{"compound": "post-perovskite MgGeO3", "space_group": "Cmcm", "system": "+1% biaxial strain in the (100) plane", "method": "r2SCAN", "median energy of the optical transitions [eV]": 11.39, "energy relative to the unstrained cell [meV/atom]": 2.319, "mean in-plane stress, positive in tension [GPa]": 4.551}
{"compound": "GaBr2", "space_group": "C2/m", "system": "at 6 GPa", "method": "r²SCAN+rVV10", "median energy of the optical transitions [eV]": 7.049}
{"compound": "Na3Ag3Sb2", "space_group": "R-3m", "method": "Hartree-Fock", "median energy of the optical transitions [eV]": 7.665}
{"compound": "orthorhombic scandium(III) chloride (ScCl3)", "space_group": "Pmmn, #59", "method": "rev-vdW-DF2", "median energy of the optical transitions [eV]": 6.821}
{"compound": "cubic perovskite lead metastannate", "space_group": "Pm-3m, #221", "method": "G0W0+BSE", "median energy of the optical transitions [eV]": 6.051}
{"compound": "orthorhombic Sr3BaO8", "space_group": "Pmm2, #25", "system": "sheared by +3.38% between the [001] and [100] axes", "method": "TPSS", "median energy of the optical transitions [eV]": 9.319, "energy relative to the unstrained cell [meV/atom]": 2.442, "shear stress [GPa]": 1.239}
{"compound": "monoclinic cadmium metaniobate (CdNb2O6)", "space_group": "C2/m, #12", "system": "biaxial ε∥ = -3.6%, (001) plane", "method": "r2SCAN", "median energy of the optical transitions [eV]": 7.974, "energy relative to the unstrained cell [meV/atom]": 26.00, "mean in-plane stress, positive in tension [GPa]": -8.305}
{"compound": "orthorhombic ZnPd3O6", "space_group": "Cmmm, #65", "method": "mBJ", "median energy of the optical transitions [eV]": 3.389}
{"compound": "monoclinic PdTeO3", "space_group": "P2_1/m, #11", "system": "biaxial ε∥ = +1%, (001) plane", "method": "rev-vdW-DF2", "median energy of the optical transitions [eV]": 4.319, "energy relative to the unstrained cell [meV/atom]": 0.262, "mean in-plane stress, positive in tension [GPa]": 0.442}
{"compound": "tetragonal Na2BeGeS4", "space_group": "I-4, #82", "method": "HSE06+BSE", "median energy of the optical transitions [eV]": 6.483}
{"compound": "tetragonal TiHfSr2O6", "space_group": "P4/mmm, #123", "system": "at a pressure of 10 GPa", "method": "PBEsol", "median energy of the optical transitions [eV]": 7.435}
{"compound": "monoclinic PdGeS3", "space_group": "C2/m, #12", "method": "MVS", "median energy of the optical transitions [eV]": 4.892}
{"compound": "orthorhombic VTlF8", "space_group": "Amm2, #38", "method": "r2SCAN", "median energy of the optical transitions [eV]": 6.257}
{"compound": "orthorhombic zinc silicon phosphide (ZnSiP2)", "space_group": "Pna2_1, #33", "system": "+1.5% uniaxial strain parallel to [100]", "method": "PBEsol", "median energy of the optical transitions [eV]": 4.266, "energy relative to the unstrained cell [meV/atom]": 1.845, "uniaxial stress, positive in tension [GPa]": 2.175}
{"compound": "Ta3SBr7", "space_group": "Cm", "system": "+1.5% uniaxial strain along [010]", "method": "r²SCAN+D3(BJ)", "median energy of the optical transitions [eV]": 5.337, "energy relative to the unstrained cell [meV/atom]": 1.665, "uniaxial stress, positive in tension [GPa]": 1.450}
{"compound": "chalcopyrite AgInSe2", "space_group": "I-42d", "system": "+2.4% uniaxial strain along [001]", "method": "r2SCAN", "median energy of the optical transitions [eV]": 4.056, "energy relative to the unstrained cell [meV/atom]": 1.114, "uniaxial stress, positive in tension [GPa]": 0.558}
{"compound": "CdSO4", "space_group": "C2/c", "method": "PBEsol", "median energy of the optical transitions [eV]": 10.43}
{"compound": "monoclinic Zn2SnCdO4", "space_group": "P2/m, #10", "method": "r2SCAN", "median energy of the optical transitions [eV]": 4.580}
{"compound": "monoclinic NbInP2O8", "space_group": "C2/m, #12", "system": "at a pressure of 9 GPa", "method": "Hartree-Fock", "median energy of the optical transitions [eV]": 13.88}
{"compound": "tetragonal BZO (BaZrO3)", "space_group": "I4/mcm, #140", "system": "sheared by +2.25% between the [100] and [001] axes", "method": "optPBE-vdW", "median energy of the optical transitions [eV]": 7.966, "energy relative to the unstrained cell [meV/atom]": 1.888, "shear stress [GPa]": 1.834}
{"compound": "CaSiF6", "space_group": "R-3", "system": "+1% uniaxial strain along [0001]", "method": "PBEsol", "median energy of the optical transitions [eV]": 16.42, "uniaxial stress, positive in tension [GPa]": 0.352}
{"compound": "K2SrPbSn2O7", "space_group": "P3", "method": "HSE06+BSE", "median energy of the optical transitions [eV]": 7.109}
{"compound": "cubic NbCsN2", "space_group": "Fd-3m, #227", "method": "PBEsol", "median energy of the optical transitions [eV]": 3.812}
{"compound": "MgPb3S2SeTe", "space_group": "I4mm", "method": "r2SCAN", "median energy of the optical transitions [eV]": 3.287}
{"compound": "tetragonal Cu2BeGeS4", "space_group": "I-4, #82", "method": "LAK", "median energy of the optical transitions [eV]": 6.086}
{"compound": "tetragonal NaF5", "space_group": "I4_1/amd, #141", "system": "at a pressure of 5 GPa", "method": "r2SCAN", "median energy of the optical transitions [eV]": 1.566}
{"compound": "orthorhombic lead metasilicate (PbSiO3)", "space_group": "Pmmn, #59", "method": "rev-vdW-DF2", "median energy of the optical transitions [eV]": 6.911}
{"compound": "Na3CrH6", "space_group": "C2/m", "system": "-1% biaxial strain in the (001) plane", "method": "HSE06+BSE", "median energy of the optical transitions [eV]": 6.087}
{"compound": "rhombohedral NiCaF6", "space_group": "R-3, #148", "system": "biaxial ε∥ = +3.6%, (11-20) plane", "method": "PBEsol", "median energy of the optical transitions [eV]": 4.814, "energy relative to the unstrained cell [meV/atom]": 4.323, "mean in-plane stress, positive in tension [GPa]": 1.953}
{"compound": "triclinic GaAgSO", "space_group": "P1, #1", "system": "P1 chemical order, 55% hetero-pairs", "method": "GW (G0W0@r²SCAN)", "remark": "doubtful: a label or description may not fit the structure that was computed", "median energy of the optical transitions [eV]": 7.424}
{"compound": "MgLa2PbO6", "space_group": "R-3", "method": "r2SCAN", "median energy of the optical transitions [eV]": 8.091}
{"compound": "orthorhombic Ga4PAsSb2", "space_group": "Amm2, #38", "system": "at a pressure of 1 GPa", "method": "r2SCAN", "median energy of the optical transitions [eV]": 3.856}